First-principles data

Ba2AgAuZn (space group #11) by r2SCAN -> colour CIELAB (L*) 81, colour CIELAB (a*) -2, colour CIELAB (b*) 10, colour CIELAB (C*) 10
LaNiPdSnAs (space group #129) by r2SCAN -> colour CIELAB (L*) 75, colour CIELAB (a*) 2, colour CIELAB (b*) 3, colour CIELAB (C*) 4
Mg13Ag3 (space group #187) by r2SCAN -> colour CIELAB (L*) 94, colour CIELAB (a*) -1, colour CIELAB (b*) -1, colour CIELAB (C*) 2
WRuB (space group #62) by r2SCAN -> colour CIELAB (L*) 79, colour CIELAB (a*) 3, colour CIELAB (b*) -1, colour CIELAB (C*) 3
TaV2 (space group #194) by r2SCAN -> colour CIELAB (L*) 84, colour CIELAB (a*) -2, colour CIELAB (b*) 0.00, colour CIELAB (C*) 2
ZrTaGaC (space group #187) by r2SCAN -> colour CIELAB (L*) 75, colour CIELAB (a*) 1, colour CIELAB (b*) 0.00, colour CIELAB (C*) 1
ThCu2Si2 (space group I4/mmm) by r2SCAN -> colour CIELAB (L*) 77, colour CIELAB (a*) -1, colour CIELAB (b*) -2, colour CIELAB (C*) 2
AcNiSbH (space group #156) by r2SCAN -> colour CIELAB (L*) 62, colour CIELAB (a*) 0.00, colour CIELAB (b*) -6, colour CIELAB (C*) 6
TiTaAlC (space group #164) by r2SCAN -> colour CIELAB (L*) 72, colour CIELAB (a*) 5, colour CIELAB (b*) 0.00, colour CIELAB (C*) 5
Ba2PtGa (space group R3m) by r2SCAN+rVV10 -> colour CIELAB (L*) 78, colour CIELAB (a*) -5, colour CIELAB (b*) 12, colour CIELAB (C*) 13
La6As3TeS2 (space group #12) by r2SCAN+rVV10 -> colour CIELAB (L*) 57, colour CIELAB (a*) -9, colour CIELAB (b*) -4, colour CIELAB (C*) 10
HfNb2Mo (space group #71) by r2SCAN -> colour CIELAB (L*) 79, colour CIELAB (a*) 1, colour CIELAB (b*) 2, colour CIELAB (C*) 3